{"compound": "α-Al2O3 (surface orientation (0001), no adsorbates)", "system": "ordered monolayer of the phosphonic acid C12H11O3P (R-PO(OH)2 → RPO3H* + H*, R = biphenyl-4-yl, H* on a surface anion)", "method": "rev-vdW-DF2", "remark": "not checked against measurements; a small difference, which magnifies errors; at one density or more, protons moved, so the layer isn't quite the equation's product; at one density or more, includes a rearrangement of the surface", "ΔE_rxn per additional molecule for a coverage change from 2.56 to 3.41 nm⁻² (exothermic if negative) [eV]": -2.1, "ΔE_rxn per additional molecule for a coverage change from 3.41 to 5.11 nm⁻² (exothermic if negative) [eV]": -3.8}
{"compound": "SiO2(0001) (α-quartz, 9.7 geminal SiOH/nm²)", "system": "ordered monolayer of the silanetriol C11H26O4Si (O-H* + R-Si(OH)3 → O-Si(OH)2R* + H2O, R = 11-hydroxyundecyl)", "method": "BEEF-vdW on rev-vdW-DF2 geometries", "remark": "not checked against measurements; the silanes aren't cross-linked; a small difference, which magnifies errors; at one density or more, includes a rearrangement of the surface", "ΔE_rxn per additional molecule for a coverage change from 3.25 to 4.87 nm⁻² (exothermic if negative) [eV]": -0.1}
{"compound": "pristine W(110)", "system": "inhibitor layer of trimethylamine (bound by NMe3 → C3H8N* + ½ H2), 1.48 nm² surface unit cell", "method": "RPBE//r2SCAN+rVV10", "remark": "r2SCAN+rVV10 missed its lab check on layers' densities and losses", "ΔE per molecule added, θ = 0 → 0.7 nm⁻² [eV]": -0.13, "ΔE per molecule added, θ = 0.7 → 1.3 nm⁻² [eV]": 0.10}
{"compound": "amorphous Si3N4 with 4.3×10¹⁴ cm⁻² NH2 and 4.3×10¹⁴ cm⁻² NH", "system": "inhibitor layer of trimethoxy(phenyl)silane (bound by SiPh(OMe)3 + H* → SiC8H11O2* + CH4O), 1.16 nm² surface unit cell", "method": "r2SCAN+rVV10", "remark": "this method missed its lab check on layers' densities and losses; one patch of a glass that a learned potential made; the slab has a lower form; this layer may not form", "ΔE per molecule added, θ = 0 → 0.9 nm⁻² [eV]": -0.44, "ΔE per molecule added, θ = 0.9 → 1.7 nm⁻² [eV]": -0.34, "ΔE per molecule added, θ = 1.7 → 2.6 nm⁻² [eV]": 0.46}